{"formula": "cell of 16 MgO formula units in the NaCl structure with 6 Be substituting for Mg", "case": "lowest-energy configuration found, zero stress, space group P1, pseudocubic axes with a ≤ b ≤ c", "xc": "DFT (LDA)", "remark": "not checked against measurements; the rock-salt cell is probably only metastable; the rock-salt cell is far from its ideal form; includes local shifts around the defects", "mean polar displacement of Mg along c [Å]": 0.110, "ionic polarization from formal charges [μC/cm²]": 31.7}